Computed values

hybrid DFT (HSE06) run on BaHfF6 (space group R-3) finished: E_form = -4.02 eV per atom
r2SCAN+rVV10 run on Ta3TeI4Br3 (space group P3m1) finished: atomic volume = 30.1 A^3/atom